DFT results

[DFT-r2SCAN] NiAg2Ba2O2Se2 (I4/mmm), (001) face, terminated by half a plane of Ag, with Se beneath: average surface stress (f_xx + f_yy)/2 (positive in tension) = 0.0 N/m
[DFT-r2SCAN] anti-CdI2-type Ta2C, (0001) face, Ta-terminated, with C beneath: average surface stress (f_xx + f_yy)/2 (positive in tension) = 2.8 N/m
[DFT-r2SCAN] Bi2Ba3O7 (I4/mmm), (001) face, O-terminated, with Ba beneath: average surface stress (f_xx + f_yy)/2 (positive in tension) = 1.0 N/m
[DFT-r2SCAN] VCdCuO4 (Cmcm), (111) face, terminated by half a plane of Cd, with O beneath: average surface stress (f_xx + f_yy)/2 (positive in tension) = -0.7 N/m